Simulation summary

(011) orthorhombic Zn3Ga4N6 surface in Pnnm / r2SCAN / surface energy: 1.43 J/m2
(102) tetragonal Pb2TeF2 surface in I4/mmm / r2SCAN / surface energy: 0.25 J/m2
(20-21) hexagonal Y2CS surface in P63/mmc / r2SCAN (remark: may be polar) / surface energy: 1.31 J/m2
(101) orthorhombic PbSc2Te4 surface in Pnma / r2SCAN / surface energy: 0.46 J/m2
(11-2) double perovskite Tl2NiMnO6 surface / r2SCAN / surface energy: 1.08 J/m2
(101) triclinic CuGaGeSiAs2P2 surface in P1 / r2SCAN (remark: may be polar) / surface energy: 0.98 J/m2
(103) orthorhombic KGaSb4 surface in Pnma / r2SCAN+rVV10 / surface energy: 0.58 J/m2
(001) orthorhombic YbBe8As2P4 surface in Immm / r2SCAN / surface energy: 0.71 J/m2
(11-21) trigonal PoTe surface in P3221 / r2SCAN+rVV10 / surface energy: 0.36 J/m2
Nb7Bi in Pm-3, (201) surface / r2SCAN / surface energy: 2.17 J/m2
CdSbP in P41, (112) surface / r2SCAN (remark: may be polar) / surface energy: 0.43 J/m2
(110) tetragonal AuGaTe2 surface in I-42d / r2SCAN / surface energy: 0.21 J/m2
(111) orthorhombic InBr surface in Cmcm / r2SCAN / surface energy: 0.11 J/m2
ErGa6 in P4/nbm, (101) surface / r2SCAN / surface energy: 0.88 J/m2
(130) monoclinic Cs2CdGeTe4 surface in C2 / r2SCAN+rVV10 / surface energy: 0.22 J/m2
BiOF2 in P-1, (110) surface / r2SCAN+rVV10 / surface energy: 0.46 J/m2
(1-11) triclinic (BF3)(SeOF2)(CF4)2 surface in P1 / r2SCAN+D4 / surface energy: 0.06 J/m2
ZnAlON in Pna21, (320) surface / r2SCAN / surface energy: 1.52 J/m2
(210) α-SnSe surface / r2SCAN+rVV10 / surface energy: 0.34 J/m2
Zr3Os2AuSb3 in Imm2, (010) surface / PBEsol (remark: may be polar) / surface energy: 1.63 J/m2
(110) monoclinic Cs2SnTe4 surface in C2 / r2SCAN+rVV10 (remark: may be polar) / surface energy: 0.21 J/m2
NiCu3Be4 in Im-3m, (310) surface, no spin / r2SCAN / surface energy: 2.28 J/m2
SnSb2Te4 in P2/m, (10-1) surface / r2SCAN+rVV10 / surface energy: 0.28 J/m2
(103) tetragonal AgInSiSe4 surface in I-4 / r2SCAN+rVV10 / surface energy: 0.54 J/m2